DFT results

intermetallic YIr3Al2 (#191) by hybrid DFT (HSE06) => elastic constant C33 347.5 GPa, elastic constant C44 95.24 GPa, Poisson's ratio from the Hill-averaged bulk and shear moduli 0.266, isotropic aggregate VP 5.292 km/s, polycrystalline shear wave velocity 2.989 km/s, Debye temperature from elastic constants 387.0 K
intermetallic Sr4Mg3 (#139) by DFT-LDA => elastic constant C33 26.62 GPa, elastic constant C44 16.47 GPa, Poisson's ratio from the Hill-averaged bulk and shear moduli 0.262, isotropic aggregate VP 3.522 km/s, polycrystalline shear wave velocity 1.999 km/s, Debye temperature from elastic constants 200.2 K
magnesium silver indium selenide Mg2AgInSe4 (#121) by N12 => elastic constant C33 57.03 GPa, elastic constant C44 22.23 GPa, Poisson's ratio from the Hill-averaged bulk and shear moduli 0.352, isotropic aggregate VP 3.864 km/s, polycrystalline shear wave velocity 1.845 km/s, Debye temperature from elastic constants 206.8 K
Ba3Pd7In2 (C2/m) by DFT (PBEsol) (remark: doubtful: it relaxed to a cell whose proportions differ from the given one's by over 8%) => elastic constant C33 152.9 GPa, elastic constant C44 28.21 GPa, Poisson's ratio from the Hill-averaged bulk and shear moduli 0.329, isotropic aggregate VP 3.750 km/s, polycrystalline shear wave velocity 1.891 km/s, Debye temperature from elastic constants 228.6 K
BaPd2Ag4 (I4/mmm) by DFT (PBEsol) => elastic constant C33 167.1 GPa, elastic constant C44 28.94 GPa, Poisson's ratio from the Hill-averaged bulk and shear moduli 0.360
cobalt telluride Co5Te6 (#148) by DFT (PBEsol) => elastic constant C33 169.7 GPa, elastic constant C44 56.15 GPa, Poisson's ratio from the Hill-averaged bulk and shear moduli 0.293, isotropic aggregate VP 4.619 km/s, polycrystalline shear wave velocity 2.501 km/s, Debye temperature from elastic constants 316.6 K
Mg3RhAg2 (P-3m1) by DFT (PBEsol) => elastic constant C33 163.7 GPa, elastic constant C44 33.28 GPa, Poisson's ratio from the Hill-averaged bulk and shear moduli 0.311, isotropic aggregate VP 4.612 km/s, polycrystalline shear wave velocity 2.415 km/s, Debye temperature from elastic constants 316.0 K
intermetallic Lu3Ru2Ni (#123) by DFT (PBEsol) => elastic constant C33 218.1 GPa, elastic constant C44 49.16 GPa, Poisson's ratio from the Hill-averaged bulk and shear moduli 0.301, isotropic aggregate VP 4.074 km/s, polycrystalline shear wave velocity 2.175 km/s, Debye temperature from elastic constants 278.4 K
intermetallic Nb2Rh (#140) by DFT (PBEsol) => elastic constant C33 374.5 GPa, elastic constant C44 67.27 GPa, Poisson's ratio from the Hill-averaged bulk and shear moduli 0.361, isotropic aggregate VP 5.678 km/s, polycrystalline shear wave velocity 2.645 km/s, Debye temperature from elastic constants 346.8 K
Pb2TiSnO6 (P4/mmm) by DFT (r2SCAN) => elastic constant C33 303.9 GPa, elastic constant C44 95.79 GPa, Poisson's ratio from the Hill-averaged bulk and shear moduli 0.275, isotropic aggregate VP 5.958 km/s, polycrystalline shear wave velocity 3.319 km/s, Debye temperature from elastic constants 469.0 K
Nb2WCrC2 (P4mm) by DFT (PBEsol) => elastic constant C33 533.6 GPa, elastic constant C44 138.8 GPa, Poisson's ratio from the Hill-averaged bulk and shear moduli 0.263, isotropic aggregate VP 7.076 km/s, polycrystalline shear wave velocity 4.011 km/s, Debye temperature from elastic constants 579.0 K
potassium sodium niobium oxide K2NaNbO4 (#82) by DFT (PBEsol) => elastic constant C33 28.73 GPa, elastic constant C44 19.66 GPa, Poisson's ratio from the Hill-averaged bulk and shear moduli 0.359, isotropic aggregate VP 4.007 km/s, polycrystalline shear wave velocity 1.880 km/s, Debye temperature from elastic constants 236.4 K
molybdenum nitride Mo3N2 (#167) by DFT (PBEsol) => elastic constant C33 532.3 GPa, elastic constant C44 151.0 GPa, Poisson's ratio from the Hill-averaged bulk and shear moduli 0.298, isotropic aggregate VP 7.650 km/s, polycrystalline shear wave velocity 4.105 km/s, Debye temperature from elastic constants 611.4 K
intermetallic TaAu4 (#87) by DFT (PBEsol) => elastic constant C33 235.2 GPa, elastic constant C44 36.98 GPa, Poisson's ratio from the Hill-averaged bulk and shear moduli 0.425, isotropic aggregate VP 3.550 km/s, polycrystalline shear wave velocity 1.285 km/s, Debye temperature from elastic constants 169.3 K
potassium scandium telluride KScTe4 (#125) by DFT (PBEsol) => elastic constant C33 38.04 GPa, elastic constant C44 11.90 GPa, Poisson's ratio from the Hill-averaged bulk and shear moduli 0.265, isotropic aggregate VP 3.245 km/s, polycrystalline shear wave velocity 1.836 km/s, Debye temperature from elastic constants 193.3 K
HfMn4P2 (P42/mnm) by DFT (PBEsol) => elastic constant C33 453.8 GPa, elastic constant C44 147.8 GPa, Poisson's ratio from the Hill-averaged bulk and shear moduli 0.304, isotropic aggregate VP 6.746 km/s, polycrystalline shear wave velocity 3.581 km/s, Debye temperature from elastic constants 523.3 K
In5AlN4P2 (P3m1) by DFT (PBEsol) => elastic constant C33 199.0 GPa, elastic constant C44 28.49 GPa, Poisson's ratio from the Hill-averaged bulk and shear moduli 0.349, Vickers hardness HV from an empirical formula 5.235 GPa
nickel niobium oxide NiNbO4 (#109) by DFT (r2SCAN) => elastic constant C33 407.1 GPa, elastic constant C44 100.4 GPa, largest local magnetic moment (spin contribution) 0.966 Bohr magnetons, Poisson's ratio from the Hill-averaged bulk and shear moduli 0.300, isotropic aggregate VP 7.455 km/s, polycrystalline shear wave velocity 3.982 km/s
zircon-type scandium arsenate by DFT (r2SCAN) => elastic constant C33 369.4 GPa, elastic constant C44 87.05 GPa, Poisson's ratio from the Hill-averaged bulk and shear moduli 0.295, isotropic aggregate VP 7.798 km/s, polycrystalline shear wave velocity 4.207 km/s, Debye temperature from elastic constants 616.8 K
intermetallic SrMgAg2Ga2 (#164) by DFT (PBEsol) => elastic constant C33 81.76 GPa, elastic constant C44 23.69 GPa, Poisson's ratio from the Hill-averaged bulk and shear moduli 0.281, isotropic aggregate VP 4.028 km/s, polycrystalline shear wave velocity 2.223 km/s, Debye temperature from elastic constants 265.6 K
Hf2PtSi2 (P4/mbm) by DFT (PBEsol) => elastic constant C33 245.5 GPa, elastic constant C44 124.7 GPa, Poisson's ratio from the Hill-averaged bulk and shear moduli 0.278, isotropic aggregate VP 5.014 km/s, polycrystalline shear wave velocity 2.782 km/s, Debye temperature from elastic constants 365.2 K
CsRb2Au3As2 (R-3m) by DFT (r2SCAN) => elastic constant C33 48.75 GPa, elastic constant C44 10.89 GPa, Poisson's ratio from the Hill-averaged bulk and shear moduli 0.315, isotropic aggregate VP 2.238 km/s, polycrystalline shear wave velocity 1.163 km/s, Debye temperature from elastic constants 123.1 K
zirconium copper germanide ZrCuGe (#129) by DFT (PBEsol) => elastic constant C33 248.0 GPa, elastic constant C44 80.18 GPa, Poisson's ratio from the Hill-averaged bulk and shear moduli 0.262, isotropic aggregate VP 5.743 km/s, polycrystalline shear wave velocity 3.260 km/s, Debye temperature from elastic constants 429.0 K
ZrIr2Ni (P4/mmm) by DFT (PBEsol) => elastic constant C33 370.6 GPa, elastic constant C44 159.3 GPa, Poisson's ratio from the Hill-averaged bulk and shear moduli 0.281